With r²SCAN, we obtain for the (11-21)[1-100] symmetric tilt grain boundary in hcp Ru (normal tensile loading at 0 K, zero lateral strain, bicrystal of 40 sites, 4.7 Å minimum width, 13 Å GB spacing, cutoff 450 eV) (remark: not checked against measurements; usually a few % past an instability) an ideal tensile strength (the highest normal stress) of 35.3 GPa.

Calculations on the Σ43 (335)[1-10] symmetric tilt grain boundary in fcc Cu (normal tensile loading at 0 K, zero lateral strain, bicrystal of 44 sites, 2.5 Å minimum width, 12 Å GB spacing, cutoff 450 eV) with r²SCAN (remark: not checked against measurements; the cell's two boundaries interact; usually a few % past an instability) yield an ideal tensile strength (the highest normal stress) of 18.1 GPa.

With PBEsol, we obtain for germanium telluride (GeTe) in R3m (polar rhombohedral phase, tension in the [10-11] direction, other stresses zero) (remark: the same calculation in r2SCAN missed its lab check; the functionals may not fail in the same way) an ideal tensile strength (first peak of the true stress) of 3.37 GPa.

With r²SCAN, we obtain for the (112)[1-10] symmetric tilt grain boundary in C11b MoSi2 (normal tensile loading at 0 K, zero lateral strain, bicrystal of 42 sites, 4.5 Å minimum width, 14 Å GB spacing, cutoff 450 eV) (remark: not checked against measurements; usually a few % past an instability) an ideal tensile strength (the highest normal stress) of 23.5 GPa.